DFT results

compound; space group; case; theory; remark; result; measured
Pb3Zn2Te5; R3m; -; MS-PBEl; -; computed bandgap 0.90 eV; -
ordered MgS0.25Se0.25Te0.5; #156; -; DFT-HSE06; -; effective mass of electrons 0.23 m_e; -
ordered Ga0.5Al0.5N; #8; uniaxial strain ε = +2.25% along [100]; DFT-HSE06; -; computed bandgap 4.14 eV; -
WSrCd2O6; #12; -; DFT-HSE06; doubtful; direction-averaged hole mass m_h (harmonic mean) 1.982 m_e; -
scheelite-type RbTcO4; I41/a; -; PET-OMAD-S (machine-learned potential); -; lowest ω_opt(Γ) (< 0 if imaginary) 46.82 1/cm; -
ZnTe; #156; -; optB86b-vdW; -; computed smallest direct gap 1.153 eV; ZnTe (zinc blende, F-43m): band gap = 2.25 eV
In2Cu2MgS5; #8; +4.5% (010) biaxial strain, out-of-plane dimension fixed; PET-OMAD-S+D3(BJ) (machine-learned potential); -; lowest ω_opt(Γ) (< 0 if imaginary) 48.20 1/cm; -
Nb5W; #65; -; DFT-r2SCAN; -; electronic density of states near the Fermi level (within about 0.2 eV) 1.166 states/eV per atom; -
TiHfSi; #139; -; GAM; -; "ρλ along the c-axis 12.43 10⁻¹⁶ Ω m²; relative energy vs. the P-62m polymorph 69.31 meV/atom"; -
ordered Mg0.25Cd0.75S0.5Se0.5; #160; biaxial ε_∥ = +2%, (0001) plane; DFT-PBEsol; -; average volume per atom 20.9 Å³/atom; -
AgAuZr2; #139; -; DFT-PBEsol; -; "polycrystalline P-wave velocity 4.125 km/s; polycrystalline shear wave velocity 1.911 km/s; θ_D^el 240.7 K"; -
LuO3; #63; biaxial ε_∥ = +2%, (001) plane; DFT-PBEsol; -; lowest ω_opt(Γ) (< 0 if imaginary) -206.9 1/cm; -
MoTi5N6; #189; lattice parameters set to W5MoN6 values; DFT-r2SCAN; -; net magnetization 0.29 μ_B/atom; -
Mg2SrBa2As4; #12; -; r²SCAN+SOC; -; average volume per atom 28.6 Å³/atom; -
AlB3N3As; #160; -; GFN1-xTB (tight binding); -; bulk modulus B_0 208 GPa; -
RbCsSe; #131; -; DFT-r2SCAN; -; bulk modulus B_0 14 GPa; -
Ga2Te2Se; I41md; -; DFT-PBEsol; doubtful; static dielectric constant κ 10.2; -
ordered Mg0.5Hg0.5O; #166; -; DFT-r2SCAN; -; "lattice constant a 3.199 Å; c-axis length 18.04 Å; calculated density 8.002 g/cm^3; mean distance to the closest neighbouring atom 2.011 Å"; -
AlGaBP3; #156; at 4 GPa; DFT-r2SCAN; -; "lowest ω_opt(Γ) (< 0 if imaginary) 82.01 1/cm; lattice thermal conductivity at 300 K, averaged over x, y and z 36.13 W/(m K); κ_L perpendicular to c at 300 K 39.76 W/(m K); c-axis lattice thermal conductivity at 300 K 28.86 W/(m K); average κ_L at 300 K (isotopically pure) 37.38 W/(m K)"; -
Al2C; #164; -; DFT (LDA); -; electronic density of states near the Fermi level (within about 0.2 eV) 0.310 states/eV per atom; -
GaAl3N2P2; P3m1; +1.5% biaxial strain in the (0001) plane; DFT-r2SCAN; -; "lattice constant a 3.555 Å; c-axis length 11.44 Å; calculated density 3.191 g/cm^3; mean distance to the closest neighbouring atom 2.069 Å; shortest Ga–neighbor distance in the first coordination shell 1.929 Å; longest Ga bond length in the first coordination shell 2.115 Å"; -
BiSbS2F2; #31; -; r²SCAN+rVV10; -; average volume per atom 18.6 Å³/atom; -
LiTiRuBi; F-43m; -; DFT-r2SCAN; -; direction-averaged hole mass m_h (harmonic mean) 0.732 m_e; -
SnTaTi2; #225; -; LAK; -; average volume per atom 18.4 Å³/atom; -